DFT results

Formula & Space group & System & Functional & Result & measured \\
\hline
AlNb₁₄Ti & P4/mmm, no. 123 & V_Nb (q = 0) (site 2 of 5), 32-site supercell & r2SCAN & mean radial displacement of the defect's first coordination shell (positive outward) -0.174 Å; greatest distance moved by any host atom 0.247 Å & - \\
Cu₂Te & Cmcm, no. 63 & freestanding sheet, 2-layer-thick film & HSE06+D3(BJ) & computed band gap 0.00 eV & bulk Cu2Te (phase not stated): optical gap = 1.08 eV \\
CsLiCdO2 & P-1 & (010) surface, 22.5 Å film & r2SCAN+D4 & electron affinity (EA) 1.96 eV & - \\
TaNbCN & P63mc & neutral N vacancy, 32-atom cell & TM & DOS within ~0.4 eV of EF 0.313 states/eV per atom & - \\
TiMnLaGe₂ & I4̄m2, no. 119 & - & MACE-MPA-0 (machine-learned potential) & V/N 19.8 Å3/atom & - \\
Cd₆SSe₄Te & Cm, no. 8 & V_Cd (q = 0) (site 5 of 6), relative to the pure elements, supercell of 36 atoms & PBEsol & E_f 3.05 eV & - \\
Y2PTe & R-3m & neutral Te vacancy, 28-atom cell & r2SCAN & DOS within ~0.4 eV of EF 0.387 states/eV per atom & - \\
ordered Ta₀.₄₃₇₅Nb₀.₅₆₂₅ & Pm3̄m, no. 221 & - & OFR2 & DOS within ~0.4 eV of EF 1.434 states/eV per atom & - \\